Calculated properties

According to r2SCAN, Al substituting for Cu in infinite-layer SrCuO2 (space group P4/mmm) (8.33% Al) has a D(E) averaged from about 0.4 eV below to about 0.4 eV above EF of 0.164 states/eV per atom.
At the HSE06 level, Nb substituting for Ta in Ba3Ta4O12 (space group Im-3m) (1 in 8) shows a D(E) averaged from about 0.4 eV below to about 0.4 eV above EF of 0.152 states/eV per atom.
At the vdW-DF2 level, a palladium-on-copper substitution (site 2 of 2) in GaCu3La2 (space group Fmmm) (Pd doping level: 5.56%) shows a D(E) averaged from about 0.4 eV below to about 0.4 eV above EF of 0.836 states/eV per atom.
At the HSEsol level, a neutral copper vacancy in Al3Cu2Ba (space group Cmcm) (supercell of 24 atoms) shows a D(E) averaged from about 0.4 eV below to about 0.4 eV above EF of 0.265 states/eV per atom.
At the SG4 level, SnGe3PbC5 (space group R3m) shows a D(E) averaged from about 0.4 eV below to about 0.4 eV above EF of 0.224 states/eV per atom.
At the BEEF-vdW level, a neutral aluminum-on-niobium antisite defect (next to 1 Al, 3 Nb and 12 V) in AlV8Nb3 (space group P3m1) (supercell of 36 atoms) shows a D(E) averaged from about 0.4 eV below to about 0.4 eV above EF of 1.207 states/eV per atom.
At the HSE06 level, an aluminum-on-nickel substitution in Ni4Mg3P4 (space group C2/m) (1/12 substitution) shows a D(E) averaged from about 0.4 eV below to about 0.4 eV above EF of 0.245 states/eV per atom.
At the OFR2 level, a neutral calcium-on-cadmium antisite defect in CdPdCa (space group Pnma) (supercell of 24 atoms) shows a D(E) averaged from about 0.4 eV below to about 0.4 eV above EF of 0.427 states/eV per atom.
At the AM05 level, AlAgAu2 (space group P4/mmm) shows a D(E) averaged from about 0.4 eV below to about 0.4 eV above EF of 0.289 states/eV per atom.
At the PBEsol level, a tin-on-gallium substitution in Ga2CoMn (space group I4/mmm) (1/16 substitution) shows a D(E) averaged from about 0.4 eV below to about 0.4 eV above EF of 0.682 states/eV per atom, a total magnetic moment per cell of 0.001 μ_B and a max. atomic spin moment ms of 2.630 μ_B.
At the optB88-vdW level, TaNbRu6 (space group P4/mmm) shows a D(E) averaged from about 0.4 eV below to about 0.4 eV above EF of 1.102 states/eV per atom.
According to vdW-DF2, a boron-on-carbon substitution (site 6 of 8) in Si3C4 (space group Imm2) (B doping level: 6.25%) has a D(E) averaged from about 0.4 eV below to about 0.4 eV above EF of 0.020 states/eV per atom.